First-principles data

r2SCAN+rVV10 predicts that the Fm-3m TiN(100)/Cmcm Fe3Al2Si4(001) interface has a work of separation of 2.81 J/m², a shortest distance across of 1.89 Å and a contact potential of -1.18 eV. r2SCAN+rVV10 predicts that I4/mmm Mn3Ga(001) on P-4m2 InGaP2(100) [zincblende (110)] (remark: this method failed a lab check: work of separation) has a work of separation of 2.18 J/m².